1. Li4AgAu3Se4 (C2/m): r2SCAN (remark: doubtful: it relaxed to a cell whose proportions differ from the given one's by over 8%) transverse elastic wave velocity in the polycrystal 1.067 km/s, elastic Debye temperature θ$_D$ 128.5 K
2. In$_4$BSb$_5$ (Imm2): PBEsol transverse elastic wave velocity in the polycrystal 2.030 km/s, elastic Debye temperature θ$_D$ 215.5 K
3. Ca$_4$SnPbTe$_6$ (C2/m): PET-OMAD-S (machine-learned potential) transverse elastic wave velocity in the polycrystal 2.073 km/s, elastic Debye temperature θ$_D$ 216.3 K
4. W$_2$CrMo$_3$ (Amm2): PET-OMat-S (machine-learned potential) transverse elastic wave velocity in the polycrystal 3.037 km/s, elastic Debye temperature θ$_D$ 407.2 K
5. TaTiMo$_{10}$ (P$\bar{1}$): EAM (force field) transverse elastic wave velocity in the polycrystal 3.267 km/s, elastic Debye temperature θ$_D$ 431.7 K
6. Cs$_2$Li$_4$Br$_3$Cl$_3$ (I222): PET-OMAD-S (machine-learned potential) transverse elastic wave velocity in the polycrystal 1.625 km/s, elastic Debye temperature θ$_D$ 181.1 K
7. Sr$_2$NiAgSi$_6$ (Amm2): MACE-MPA-0 (machine-learned potential) transverse elastic wave velocity in the polycrystal 2.805 km/s, elastic Debye temperature θ$_D$ 352.1 K
8. MoPd$_2$Ir (Cmcm): PET-OMAD-S (machine-learned potential) transverse elastic wave velocity in the polycrystal 2.644 km/s, elastic Debye temperature θ$_D$ 362.3 K
9. Y3Sc5O4 (C2): MACE-MPA-0 (machine-learned potential) transverse elastic wave velocity in the polycrystal 3.383 km/s, elastic Debye temperature θ$_D$ 433.3 K
10. Sr$_4$NiPtZn$_2$N$_2$ (I4/mmm): PET-OMat-S (machine-learned potential) transverse elastic wave velocity in the polycrystal 2.153 km/s, elastic Debye temperature θ$_D$ 255.1 K
11. CaAuAgSiGe (C222$_1$): PET-MAD-S 1.6 (machine-learned potential) transverse elastic wave velocity in the polycrystal 2.135 km/s, elastic Debye temperature θ$_D$ 264.1 K
12. SrCaMgP2 (Cmc21): PBEsol transverse elastic wave velocity in the polycrystal 3.300 km/s, elastic Debye temperature θ$_D$ 376.2 K